DFT results

* BaCuSF, (100) slab, slab thickness of about 8 Å: optB86b-vdW E_vac − E_CBM 2.1 eV